Simulation summary

Y3Pt2Zn (P4/mmm) by DFT (PBEsol) => single-crystal elastic constant C33 135.4 GPa, single-crystal elastic constant C44 42.15 GPa, polycrystalline Poisson's ratio ν (Hill average) 0.315, vL (polycrystal) 3.997 km s⁻¹, polycrystalline shear wave velocity 2.078 km s⁻¹, Debye temperature derived from elastic moduli 251.3 K
Ga₆HfMg (P4/mmm) by DFT (PBEsol) => single-crystal elastic constant C33 137.3 GPa, single-crystal elastic constant C44 35.73 GPa, polycrystalline Poisson's ratio ν (Hill average) 0.309, vL (polycrystal) 4.115 km s⁻¹, polycrystalline shear wave velocity 2.164 km s⁻¹, Debye temperature derived from elastic moduli 280.9 K
Pt₄W (I4/m) by DFT (PBEsol) => single-crystal elastic constant C33 441.6 GPa, single-crystal elastic constant C44 163.1 GPa, maximum zone-centre vibrational frequency of the computational cell 178.5 cm^-1, polycrystalline Poisson's ratio ν (Hill average) 0.321, vL (polycrystal) 4.721 km s⁻¹, polycrystalline shear wave velocity 2.425 km s⁻¹
Au₂CuInPd (P3m1) by DFT (PBEsol) => single-crystal elastic constant C33 174.3 GPa, single-crystal elastic constant C44 14.62 GPa, polycrystalline Poisson's ratio ν (Hill average) 0.446, vL (polycrystal) 3.397 km s⁻¹, polycrystalline shear wave velocity 1.060 km s⁻¹, Debye temperature derived from elastic moduli 137.9 K